Computed values

Compound  Space group  measured  Functional  Remark  Result
Li₂Ni₃AlO₆  C2  -  r2SCAN+U  -  mass per unit volume 5.06 g/cm3; energy relative to the most stable decomposition products 10 meV per atom
rutile-type ZrO₂  -  ZrO2 (monoclinic, P21/c): highest zone-centre phonon = 757 cm⁻¹ (highest Raman-active mode, Raman spectroscopy)  r²SCAN  without LO-TO splitting  ω_max(Γ) 778 cm^-1